Computed values

Task: estimate the PBEsol on HSE06 geometries result for the silver interstitial (Agᵢ) in α-quartz silicon dioxide (q = 0, S = 1/2, approximately C2 symmetry) (remark: this charge is never the stable one).
Answer: net spin on all the Ag atoms 0.35 electrons, net spin on all the O atoms 0.49 electrons and net spin on all the Si atoms 0.16 electrons